First-principles data

RPBE gives a tetragonal YCuAs2(102) slab in P4/nmm, tetragonal an adsorption energy of H by RPBE of -0.12 eV. r²SCAN predicts that Tb6N5 in P-3m1 (no spin) has a volume of 16.6 Å³ per atom. the study of adsorption in HSE06 (starting from r²SCAN's structures) gives a monoclinic TmTaO4(010) slab in P2/c, monoclinic an adsorption energy of OH by HSE06 of 2.29 eV. r²SCAN predicts that hexagonal ReB4 in P63/mmc, hexagonal has a volume of 8.0 Å³ per atom. the study of a defect (r²SCAN+rVV10, along one configuration coordinate) gives a Si-for-P substitution (Si_{P}) in orthorhombic InAl2P3 in Cmc21, orthorhombic a room-temperature width of the acceptor's emission band of 0.31 eV and a defect's Huang-Rhys factor of 6.5. r²SCAN gives orthorhombic YGe in Pnma, orthorhombic a bulk modulus of 85 GPa. r²SCAN gives a tetragonal LiPd2ScTe2(110) slab in I-42d, tetragonal (remark: on (110), next to Pd) a barrier to splitting gaseous H2 in r2SCAN of 0.01 eV, a barrier to splitting adsorbed H2 in r2SCAN of 0.22 eV, a transition-state energy for splitting H2 in r2SCAN of 0.01 eV and an energy of H2's fragments side by side in r2SCAN of -0.03 eV. r²SCAN gives a tetragonal YbNiRhAs2(103) slab in P4/nmm, tetragonal (nonmagnetic calculation) a surface energy of 1.04 J/m². r²SCAN+rVV10 gives a trigonal BaBi2V4O16(0001) slab in P-3, trigonal a semilocal ionisation energy of 9.58 eV and a semilocal electron affinity of 7.74 eV. r²SCAN gives trigonal Ta2Au2N in P-3m1, trigonal a formation energy of -0.49 eV per atom. r²SCAN predicts that orthorhombic PbSc2S4 in Cmcm, orthorhombic has a density of 4.62 g/cm³, an energy above competing phases of 13 meV/atom and a cohesive energy of 4.99 eV/atom. Measurements on PbSc2S4 (orthorhombic) find a density of 4.711 g/cm³ (X-ray density). r²SCAN predicts that rhombohedral CsPaSc2As2Te2 in R-3m, rhombohedral has a shear modulus of 32 GPa and a Young's modulus of 79 GPa.